{"compound": "cubic ordered MgS0.25Se0.75", "space_group": "Pm-3m, #221", "system": "-1.5% axial strain along [001] at fixed cross-section", "method": "vdW-DF2", "computed E_g [eV]": 1.8}
{"compound": "monoclinic K2CdBrCl3", "space_group": "Cm, #8", "method": "DD-r2SCANH", "computed E_g [eV]": 6.7}
{"compound": "monoclinic BaCdSn2Se4", "space_group": "C2/m, #12", "method": "PBEsol", "computed E_g [eV]": 0.8}
{"compound": "trigonal In2AlN3", "space_group": "P-3m1, #164", "method": "r2SCAN", "computed E_g [eV]": 1.7}